First-principles data

According to r2SCAN+D3(BJ), the (001) surface plane of monoclinic germanium dioxide (GeO2) [C2/m, #12] (12.8 Å thick) (remark: doubtful: it includes the strain energy of another functional's geometry) has a γ_surf of 0.74 J m-2. At the DFT (PBEsol) level, triclinic Ga2In3AlAs6 [P1, #1] shows a heat of formation of -0.27 eV/atom. According to DFT (PBEsol), As substituting for C (site 1 of 2) in CSi3 [P3m1] (1 in 8) has a DOS within ~0.4 eV of EF of 0.163 states/eV per atom. At the DFT (PBEsol) level, a neutral zinc antisite on the scandium site in rhombohedral InZnScO4 [R3m, #160] (supercell size: 28 atoms) (remark: doubtful: the moment doesn't fit the electron count, so bands are partly filled on this k-mesh) shows a net magnetic moment of the simulation cell (spin only) of 0.870 μB and a largest local spin magnetic moment μ_spin of 0.180 μB.